[r2SCAN] SrMn2C2 (#139): lowest optical phonon frequency at Γ (imaginary shown as negative) = 83.10 1/cm